r2SCAN+rVV10 predicts that rhombohedral rhodium fluoride (RhF₃) (R3̄c, #167) has a density of 5.81 g/cc, a formation energy ΔEcp relative to the most competing phases of -271 meV/atom and a cohesive energy Ec of 3.95 eV atom⁻¹.
PBE gives cubic Th-Ru compound ThRu (Pm3̄m, #221) an average volume per atom of 22.4 Å³ per atom.
PBE predicts that the (001) surface of PtIn3 (P42/mnm) has a surface energy per unit area of 0.26 J/m^2.
PBE gives K3Cu4Se4 (P2/m) a total magnetic moment per atom of 0.00 μB per atom.
r²SCAN predicts that RbLi3Nb4O8 (P-3m1) has an average volume per atom of 10.5 Å³ per atom.
band alignment in G0W0 (on r2SCAN's bands) gives the (111) facet of cubic zinc aluminum selenide (ZnAl₂Se₄) (Fd3̄m, #227) (atoms: as cut) an E_vac − E_VBM at the G0W0 level of 6.29 eV and an EA (G0W0) of 3.25 eV.
ΔSCF r2SCAN gives the neutral OV center in 3C-SiC with a back C atom under (−2, −0.9, −2)% strain a zero-phonon line of 1.149 eV.
r²SCAN gives Ca3Mg4Si4 (Cm) a density of 2.25 g/cc and a cohesive energy Ec of 3.27 eV atom⁻¹.